First-principles data

formula, case, theory, remark, result
otherwise clean Si(001)-2×1, "reaction SnH3* → SnH2* + H* (decomposition of an adsorbed fragment; the group's H moves to a surface Si atom that is three or more bonds from its site, and its Sn atom bonds to a surface Si atom that is two bonds from its site) at the two atoms of one dimer (Si-SnH3 and Si-H), 2.36 nm² cell", HSE06-D3(BJ)//r2SCAN+rVV10, "r2SCAN+rVV10 missed its lab check on barriers; a state with two lone dangling bonds may have a lower, spin-polarized form", activation barrier 0.18 eV; reverse barrier 1.26 eV
H/Ge(111) at a coverage of one H on every top-layer Ge atom, "etch step (*Ge)GeH2Cl + HCl(g) → *GeH + GeH2Cl2(g) (HCl breaking the last Ge-Ge back bond), cell area 1.25 nm²", HSE06-D3(BJ)//r2SCAN+rVV10 with a ωB97M-V cluster correction, r2SCAN+rVV10 missed its lab check on barriers, activation barrier (from the adsorbed state) 1.91 eV; transition-state energy (relative to the separated reactants) 1.67 eV; reverse barrier (from the adsorbed products) 1.93 eV
amorphous Ta2O5 with 4.7 OH per nm², "reaction O-H* + O-Hf(NEtMe)3* → (O)2Hf(NEtMe)2* + HNEtMe (later ligand exchange; following O-H* + Hf(NEtMe)4 → O-Hf(NEtMe)3* + HNEtMe; the grafted Hf is bonded to one O and one OH of the surface), 1.27 nm² cell", rev-vdW-DF2//r2SCAN+rVV10, r2SCAN+rVV10 missed its lab check on barriers; may be largely strain; one patch of a glass that a learned potential made, "activation barrier (from an intermediate) 0.08 eV; reverse barrier (from the adsorbed products) 1.15 eV; overall barrier (largest rise from any state to a later one, desorption included) 0.83 eV"
hydrogen-terminated 4H-SiC(0001) with one Si-H bond per top-layer Si atom, "etch step (*C)3Si• + C2F6(g) → (*C)3SiF + CF3(CF2)(g) (the dangling bond taking F from C2F6), cell area 0.98 nm²", HSE06-D3(BJ)//r2SCAN+rVV10 with a ωB97M-V cluster correction, r2SCAN+rVV10 missed its lab check on barriers; on the hexagonally stacked one of this polytype's two terraces; semilocal DFT tends to lower or remove radicals' barriers, "activation barrier (from the adsorbed state) 1.17 eV; transition-state energy (relative to the separated reactants) 1.00 eV; reverse barrier (from the adsorbed products) 2.59 eV; overall barrier (largest rise from any state to a later one, desorption included) 1.17 eV"